[r2SCAN] an O vacancy near the interface of amorphous SiO2 on amorphous InGaZnO4 (model 2), 0.5 Å into the amorphous InGaZnO4 from interface 1, at a site bonded to 1 In + 1 Si + 1 Zn (remark: one site in one model; shallow levels aren't counted; includes a wider rearrangement of the stack; a lower structure may be missing): stable charge state across the a-InGaZnO₄ band gap = 2 e